| crystal | space group | case | lab value | theory | remark | result |
|---|---|---|---|---|---|---|
| purple plague (AuAl2) | Fm-3m | - | - | PW91 | - | D(E) averaged from about 0.2 eV below to about 0.2 eV above EF 0.304 states/eV per atom; avg. Fermi velocity vF 10.87 10⁵ m/s |
| BAlPSb | P3m1 | - | - | PBE | - | calculated electronic band gap 0.68 eV |
| fluorite-type BaF2 | - | uniaxial [110] strain of -1.5% | - | PBE | - | average electron effective mass 0.48 mₑ |
| InGaAl2N4 | I-42m | - | - | PBEsol | without LO-TO splitting | ω_max(Γ) 658 cm^-1 |
| Al2GaAs3 | I-4m2 | - | - | PET-OMAD-S (machine-learned potential) | - | volume per atom 22.9 Å^3/atom |
| BeTe | F-43m | - | - | MS2 | - | average electron effective mass 0.36 mₑ |
| antifluorite Li2Te | - | - | a = 6.504 Å (antifluorite), density = 3.39 g/cm³ (fluorite, X-ray) | PBEsol | - | unit-cell edge length a 6.470 Å; ρ 3.469 g cm⁻³; mean NN distance 2.802 Å |
| WTaZr2N2 | P4mm | - | - | PBEsol | - | volume per atom 14.4 Å^3/atom |
| Mg2Si | Fm-3m | biaxially strained by +0.5% in the (110) plane | - | PBEsol | - | softest optical mode frequency at q = 0 (negative if unstable) 253.5 cm^-1 |
| GaAl2NAs2 | I-4m2 | - | - | PBEsol | - | ΔEf -0.46 eV/atom |
| cooperite (PtS) | - | - | optical gap = 0.8 eV (298 K) | HSE06 | - | calculated electronic band gap 1.66 eV |
| Al2InNAs2 | I-4m2 | - | - | HSE06 | - | calculated lowest direct band-gap energy E_dir 0.415 eV |